First-principles data

Calculations on Rh7Ir3 (C2/m, no. 12) with r²SCAN (remark: metallic, and in good metals electrons carry most of the heat) yield a K/μ of 1.69, a vl of 6.00 km s⁻¹, a transverse acoustic velocity of 3.45 km s⁻¹, a mean sound speed of 3.83 km s⁻¹, a Debye temperature of 475 K and a κph,min of 1.2 W/mK.
With r2SCAN+U, we obtain for Bi2CoTiO6 (R3, no. 146) an electron effective mass for density of states calculations of 1.5 mₑ, an effective density of states at the conduction band edge at 300 K of 4.5e+19 cm^-3, an energy distance to the next-lowest conduction band with the same spin orientation of 0.07 eV, a mh* of 4.2 mₑ, a DOS effective mass m*_DOS (holes) of 8.1 mₑ and a NV (300 K) of 5.8e+20 cm^-3.
Calculations on antiferroelectric NH4H2PO4 with r2SCAN+rVV10 shifted to the HSE06 gap yield an absorption threshold for vertical transitions at α = 1 μm⁻¹ of 8.05 eV, a computed absorption onset relative to the band gap of 0.88 eV, an absorption threshold for vertical transitions at α = 10 μm⁻¹ of 9.06 eV, a 589 nm absorption coefficient due to k-conserving transitions of 0.00 per μm and an ideal PCE at 0.5 μm absorber thickness (direct transitions only) of 0.0 %.
With HSE, we obtain for Ba3DyRhO6 (R-3c, no. 167) (remark: 4f levels left out) a computed electronic band gap of 3.84 eV.
Calculations on Ta4IrC2 (Cmcm) with r²SCAN yield a mean atomic volume of 13.9 Å³/atom.
Calculations on SrNi2TeO6 (R3, no. 146) with r2SCAN+U yield a single-crystal elastic constant C15 of -13.6 GPa.
Calculations on BaPdAl3 (Cmcm, no. 63) with r²SCAN yield a 5d-projected local density of states at the Fermi level per eV per barium atom of 0.43, a 4d-projected local density of states at the Fermi level per eV per palladium atom of 0.16 and a 3p-projected local density of states at the Fermi level per eV per aluminum atom of 0.33.
Calculations on Mg6Rh5Cu (Immm, no. 71) with r²SCAN yield a formation enthalpy of -0.44 eV per atom.
With HSE, we obtain for Rb3NaCd2F9 (P-3m1, no. 164) a magnitude of the largest Cd magnetic moment within atomic spheres of 0.12 μ_B and a magnitude of the largest F magnetic moment within atomic spheres of 0.11 μ_B.
Calculations on Zn3TeO6 (R-3, no. 148) with r²SCAN yield a single-crystal elastic constant C15 of 37.1 GPa.
Calculations on FeOF3 (P-1, no. 2) with r2SCAN+U+rVV10 yield an electric field gradient Vzz at Fe of 3.41 ×10²¹ V/m², a η of the EFG at Fe of 0.92, an electric field gradient Vzz at O of 14.4 ×10²¹ V/m², a η of the EFG at O of 0.01, a magnitude of the O quadrupole coupling constant of 8.89 MHz and an O NQR frequency ν_NQR (highest line) of 2.67 MHz.
Calculations on V4GaC3 (P63/mmc, no. 194) with r²SCAN yield an electric field gradient Vzz at Ga of -12.9 ×10²¹ V/m², a η of the EFG at Ga of 0.00, a magnitude of the Ga quadrupole coupling constant of 53.3 MHz and a Ga NQR frequency ν_NQR (highest line) of 26.7 MHz.